Computed values

Calculations on the (311) surface of Mn3Pt (Pm-3m) (6.5 Å film) with PBEsol (remark: doubtful) yield a density of states within about 0.2 eV of the Fermi energy of 1.131 states/eV per atom, a spin polarisation of the electronic states near the Fermi level of -10.09 % and a largest on-site spin moment of 3.710 μ_B.
Calculations on Al2GaPAs2 (Immm) with OFR2 yield a density of states within about 0.2 eV of the Fermi energy of 0.417 states/eV per atom.
Calculations on a film with its surfaces parallel to the (100) planes of Sn6Au2Pd (about 10 Å thick (on the ordered crystal's own axes)) with PBEsol (remark: doubtful) yield a density of states within about 0.2 eV of the Fermi energy of 0.540 states/eV per atom.
With r2SCAN, we obtain for a (010) film of Ca2PdAu (about 9 Å thick (on the ordered crystal's own axes), with Pt for the outermost Au) a density of states within about 0.2 eV of the Fermi energy of 0.311 states/eV per atom.